Computed values

InBi (P-6m2) (-1% uniaxial strain along [0001]) was studied in DFT-r2SCAN, where its lattice constant a equals 3.409 Å, its density equals 9.081 g/cm³, its mean distance to the nearest neighbour equals 3.409 Å, its shortest distance from In to its first shell of neighbours equals 3.409 Å and its mean transverse strain equals 0.391 %.